Simulation summary

PET-MAD-S 1.6 (machine-learned potential) run on trigonal Zn₅CdSTe₅ (P3m1) finished: Hill-averaged shear modulus GH = 21.83 GPa, aggregate Young's modulus Y (VRH) = 56.83 GPa, elastic modulus C11 = 76.82 GPa, elastic modulus C12 = 33.90 GPa, elastic modulus C13 = 27.95 GPa, elastic modulus C33 = 97.09 GPa